compound, symmetry, case, method, remark, result
hexagonal C1 Mo1 N2 Nb2, "P-6m2, #187", -, r2SCAN, -, "near-Fermi-level density of states (DOS, window half-width ≈ 0.4 eV) 0.281 states/eV per atom"
Nb2WCN2, Amm2, -, PBEsol, -, "near-Fermi-level density of states (DOS, window half-width ≈ 0.4 eV) 0.175 states/eV per atom"
C15 CaAl2, "Fd-3m, #227", "Si at the Al position, 1 in 16", LDA, -, "near-Fermi-level density of states (DOS, window half-width ≈ 0.4 eV) 0.490 states/eV per atom"
monoclinic C4 Mo1 Ta1 V2, "C2/m, #12", -, r2SCAN+D3(BJ)+SOC, -, "near-Fermi-level density of states (DOS, window half-width ≈ 0.4 eV) 0.461 states/eV per atom"
hexagonal Mo1 Te4 Ti1, "P-6m2, #187", -, PBE, -, "near-Fermi-level density of states (DOS, window half-width ≈ 0.4 eV) 0.425 states/eV per atom"
Sr2MgReO6, Fm-3m, "neutral Mg vacancy, 40-atom cell", PBEsol, doubtful, "near-Fermi-level density of states (DOS, window half-width ≈ 0.4 eV) 0.225 states/eV per atom; net spin magnetic moment per cell 0.002 μB; maximum spin magnetic moment on a single atom 0.001 μB"
WRu3O8, Pmmm, "neutral Ru vacancy (site 1 of 3), 24-atom cell", optB86b-vdW, -, "near-Fermi-level density of states (DOS, window half-width ≈ 0.4 eV) 0.559 states/eV per atom"
rhombohedral C1 N1 Ta1 Ti1, "R3m, #160", "F at the C position, 1 in 7", r2SCAN+SOC, -, "near-Fermi-level density of states (DOS, window half-width ≈ 0.4 eV) 0.356 states/eV per atom"
cubic Ca1 Pb3, "Pm-3m, #221", -, r2SCAN+rVV10, doubtful, "near-Fermi-level density of states (DOS, window half-width ≈ 0.4 eV) 0.423 states/eV per atom"
trigonal S2 Se2 Ta1 W1, "P3m1, #156", "neutral Ta monovacancy, 24-atom cell", PBE+D3(BJ), -, "near-Fermi-level density of states (DOS, window half-width ≈ 0.4 eV) 0.251 states/eV per atom"
Ag (metallic silver), -, "substitutional Pd, 12.5% Pd", optB88-vdW, doubtful, "near-Fermi-level density of states (DOS, window half-width ≈ 0.4 eV) 0.267 states/eV per atom"
tetragonal Mn1 Ni6 Pd1, "P4/mmm, #123", "Zn at the Ni position (next to 4 Mn and 8 Ni), 4.17% Zn", PBEsol, -, "near-Fermi-level density of states (DOS, window half-width ≈ 0.4 eV) 1.375 states/eV per atom; spin polarization near the Fermi level -27.02 %; net spin magnetic moment per cell 26.65 μB; maximum spin magnetic moment on a single atom 3.021 μB"